compound & space group & functional & volume [Å³/atom] \\
\hline
hafnium tantalum nitride (HfTaN2) & #123 & PET-OMat-S (machine-learned potential) & 11 \\